{"formula": "IrTh2As2", "sg": "#194", "xc": "DFT (r2SCAN)", "plasma frequency ω_p [eV]": 2.59, "v_F,rms [×10⁵ m/s]": 3.15, "λ × ρ_0 [×10⁻¹⁶ Ω m²]": 24.2, "ω_p,min [eV]": 2.34, "highest plasma frequency ω_p in any direction [eV]": 2.70, "product of bulk resistivity and mean free path (ρ_0λ) along the optimal axis [×10⁻¹⁶ Ω m²]": 21.9}
{"formula": "InAu2Lu2", "sg": "#127", "xc": "DFT (r2SCAN)", "plasma frequency ω_p [eV]": 4.35, "v_F,rms [×10⁵ m/s]": 5.80, "λ × ρ_0 [×10⁻¹⁶ Ω m²]": 16.4, "ω_p,min [eV]": 3.24, "highest plasma frequency ω_p in any direction [eV]": 5.98, "product of bulk resistivity and mean free path (ρ_0λ) along the optimal axis [×10⁻¹⁶ Ω m²]": 8.88}
{"formula": "AlNi2Y5", "sg": "#140", "xc": "DFT (r2SCAN)", "plasma frequency ω_p [eV]": 2.14, "v_F,rms [×10⁵ m/s]": 2.21, "λ × ρ_0 [×10⁻¹⁶ Ω m²]": 26.2, "ω_p,min [eV]": 2.12, "highest plasma frequency ω_p in any direction [eV]": 2.17, "product of bulk resistivity and mean free path (ρ_0λ) along the optimal axis [×10⁻¹⁶ Ω m²]": 25.1}
{"formula": "CaTiRuO6", "sg": "P-3", "xc": "DFT (r2SCAN)", "plasma frequency ω_p [eV]": 0.62, "v_F,rms [×10⁵ m/s]": 0.63, "λ × ρ_0 [×10⁻¹⁶ Ω m²]": 88.0, "ω_p,min [eV]": 0.60, "highest plasma frequency ω_p in any direction [eV]": 0.63, "product of bulk resistivity and mean free path (ρ_0λ) along the optimal axis [×10⁻¹⁶ Ω m²]": 83.5}
{"formula": "BiCu6Pd12", "sg": "#148", "xc": "DFT (r2SCAN)", "plasma frequency ω_p [eV]": 3.34, "v_F,rms [×10⁵ m/s]": 3.10, "λ × ρ_0 [×10⁻¹⁶ Ω m²]": 15.6, "ω_p,min [eV]": 3.14, "highest plasma frequency ω_p in any direction [eV]": 3.70, "product of bulk resistivity and mean free path (ρ_0λ) along the optimal axis [×10⁻¹⁶ Ω m²]": 12.8}
{"formula": "SnNiBa", "sg": "#14", "xc": "DFT (r2SCAN)", "plasma frequency ω_p [eV]": 1.58, "v_F,rms [×10⁵ m/s]": 2.91, "λ × ρ_0 [×10⁻¹⁶ Ω m²]": 61.5, "ω_p,min [eV]": 1.39, "highest plasma frequency ω_p in any direction [eV]": 1.86, "product of bulk resistivity and mean free path (ρ_0λ) along the optimal axis [×10⁻¹⁶ Ω m²]": 47.3}
{"formula": "Ag3ScSr2Sb4", "sg": "#115", "xc": "r²SCAN+rVV10", "plasma frequency ω_p [eV]": 4.25, "v_F,rms [×10⁵ m/s]": 6.56, "λ × ρ_0 [×10⁻¹⁶ Ω m²]": 23.6, "ω_p,min [eV]": 0.74, "highest plasma frequency ω_p in any direction [eV]": 5.17, "product of bulk resistivity and mean free path (ρ_0λ) along the optimal axis [×10⁻¹⁶ Ω m²]": 16.2}
{"formula": "BaYCo2O5", "sg": "P1", "xc": "r²SCAN+U", "plasma frequency ω_p [eV]": 1.91, "v_F,rms [×10⁵ m/s]": 5.22, "λ × ρ_0 [×10⁻¹⁶ Ω m²]": 75.4, "ω_p,min [eV]": 0.10, "highest plasma frequency ω_p in any direction [eV]": 2.58, "product of bulk resistivity and mean free path (ρ_0λ) along the optimal axis [×10⁻¹⁶ Ω m²]": 38.2}
{"formula": "GaZn2Zr2", "sg": "#12", "xc": "DFT (r2SCAN)", "plasma frequency ω_p [eV]": 2.89, "v_F,rms [×10⁵ m/s]": 3.76, "λ × ρ_0 [×10⁻¹⁶ Ω m²]": 23.4, "ω_p,min [eV]": 2.39, "highest plasma frequency ω_p in any direction [eV]": 3.42, "product of bulk resistivity and mean free path (ρ_0λ) along the optimal axis [×10⁻¹⁶ Ω m²]": 17.5}
{"formula": "Tl2Ca2N", "sg": "#164", "xc": "DFT (r2SCAN)", "plasma frequency ω_p [eV]": 3.40, "v_F,rms [×10⁵ m/s]": 5.46, "λ × ρ_0 [×10⁻¹⁶ Ω m²]": 27.9, "ω_p,min [eV]": 0.33, "highest plasma frequency ω_p in any direction [eV]": 4.16, "product of bulk resistivity and mean free path (ρ_0λ) along the optimal axis [×10⁻¹⁶ Ω m²]": 18.7}
{"formula": "Hf2ZrNi2Rh2As4", "sg": "Pm", "xc": "DFT (r2SCAN)", "plasma frequency ω_p [eV]": 2.06, "v_F,rms [×10⁵ m/s]": 2.02, "λ × ρ_0 [×10⁻¹⁶ Ω m²]": 25.9, "ω_p,min [eV]": 1.33, "highest plasma frequency ω_p in any direction [eV]": 2.59, "product of bulk resistivity and mean free path (ρ_0λ) along the optimal axis [×10⁻¹⁶ Ω m²]": 17.4}
{"formula": "Ir3La8", "sg": "#148", "xc": "DFT (r2SCAN)", "plasma frequency ω_p [eV]": 1.81, "v_F,rms [×10⁵ m/s]": 1.91, "λ × ρ_0 [×10⁻¹⁶ Ω m²]": 31.7, "ω_p,min [eV]": 1.75, "highest plasma frequency ω_p in any direction [eV]": 1.84, "product of bulk resistivity and mean free path (ρ_0λ) along the optimal axis [×10⁻¹⁶ Ω m²]": 31.2}